Simulation summary

When a (001) film of Ni2Al5 (about 10 Å thick, with In for the outermost Al) is calculated with r2SCAN (remark: doubtful), the density of states within about 0.2 eV of the Fermi level is 0.351 states/eV per atom. When Y5SiSe4 (space group I4/m) is calculated with MACE-MPA-0 (machine-learned potential), the shear modulus (Hill average) is 42.93 GPa, the Young's modulus (Hill average) is 107.1 GPa, the elastic constant C11 is 142.6 GPa, the elastic constant C12 is 37.28 GPa, the elastic constant C13 is 21.35 GPa and the elastic constant C33 is 192.1 GPa. When a neutral Ar interstitial in ThIrSi3 (space group I4mm) (under -2% of biaxial strain in the (001) plane (on the ordered crystal's own axes), 25-atom cell) is calculated with PBEsol, the largest shift of a host atom is 0.386 Å. We ran r²SCAN+SOC on the Mo2W2Nb3 (10-11) surface (space group R-3m) (3.8 Å thin film) and found that its density of states within about 0.2 eV of the Fermi level is 1.133 states/eV per atom. We ran r2SCAN on Pd5AgSn3 (space group P63/mcm) and found that its density of states within about 0.4 eV of the Fermi level is 0.330 states/eV per atom. When a neutral Sr vacancy defect in Pt2MgSrSi2 (space group P-3m1) (54-atom host supercell, chemical potentials taken from the elemental phases) is calculated with HSE06 (remark: doubtful: it includes the strain energy of another functional's geometry), the defect formation energy is 3.8 eV. When a sheet of RhPoBr (space group C2/m) (1 layer) is calculated with r²SCAN+D3(BJ), the cleavage energy is 0.4 J/m2. We ran r2SCAN on Ta5NbIn2 (space group I4/mmm) and found that its density of states within about 0.4 eV of the Fermi level is 0.535 states/eV per atom, its shear modulus (Hill average) is 78.96 GPa, its Young's modulus (Hill average) is 204.3 GPa, its energy of mixing from Ta3In and Nb3In in the P4/mmm structure is 5.351 meV/atom, its Poisson's ratio (Hill average) is 0.294 and its longitudinal speed of sound in a polycrystal is 4.459 km/s. When the WNb3CN3 (11-20) surface (space group P3m1) (4.4 Å thin film) is calculated with HSE06, the computed band gap is 0.0 eV. We ran LDA on N on the O site (site 1 of 3) in monoclinic rubidium molybdate (substitution level 1/16) and found that its net spin moment of the cell is 1 μB and its largest spin moment on one atom is 0.820 μB. We ran HSE06 on Lu on the Mo site in powellite (calcium molybdate) (dopant: Lu, 25%) and found that its lattice constant a is 5.351 Å, its lattice constant c is 11.45 Å, its mean distance from the doped site to its 4 nearest neighbours is 2.118 Å and its change in volume per atom is 4.141 %. When the double perovskite NiMnSc2O6 (010) surface (5.3 Å thin film) is calculated with PBEsol (remark: not the ground state), the net moment is 0.5 μB/atom. We ran r2SCAN on AlPdZr2 (space group P4/mmm) (remark: doubtful) and found that its mean Fermi velocity is 3.352 10⁵ m/s. We ran r2SCAN on a neutral Ga vacancy defect (site 4 of 4) in Ga5Ti3 (space group Pmmm) (supercell of 32 atoms) and found that its mean outward shift of the defect site's first shell of neighbours is -0.031 Å and its largest shift of a host atom is 0.124 Å. We ran sX-LDA on the (11-20) surface of LiN3 (space group R-3m) (8.1 Å film) and found that its ionization energy is 6.7 eV. When Co on the Fe site in FeLiO3 (space group R-3) (substitution level 1/8) is calculated with r2SCAN, the substitution energy is 1.6 eV. When rubidium hydrogen sulfide (space group R3m) is calculated with HSE06, the lattice constant a is 5.224 Å, the lattice constant c is 10.39 Å, the density is 2.405 g/cm³, the mean distance to the nearest neighbour is 1.912 Å and the shortest distance between two atoms is 1.344 Å. We ran r2SCAN on Sn3SiGe4C8 (space group Fmm2) and found that its mean electron mass is 0.36 m_e. We ran r2SCAN on Ru2ZnCa7O12 (space group R32) and found that its energy of formation is -2.6 eV/atom. We ran r2SCAN on Sb substituting for Ti in Ti2Rh (space group I4/mmm) (25% Sb) and found that its lattice constant a is 2.969 Å, its lattice constant c is 10.84 Å, its mean distance from the doped site to its 14 nearest neighbours is 2.965 Å and its change in volume per atom is 4.523 %. We ran HSE06 on InScLi2Te4 (space group Fdd2) and found that its energy of mixing from LiScTe2 and LiInTe2 in the Pnnm structure is 13.54 meV/atom. When the GaNi2La (10-10) surface (space group P6_3/mmc) (10.8 Å thin film) is calculated with r2SCAN (remark: doubtful), the density of states within about 0.2 eV of the Fermi level is 0.699 states/eV per atom. When Ta substituting for Zr in Zr4Ru7Si6 (space group Im-3m) (1 in 8) is calculated with r²SCAN+SOC, the density of states within about 0.4 eV of the Fermi level is 0.592 states/eV per atom. We ran r²SCAN+rVV10 on Ti on the Zr site (8-fold site) in MnZr5Sb3 (space group P6_3/mcm) (substitution level 1/20) and found that its substitution energy is 0.5 eV.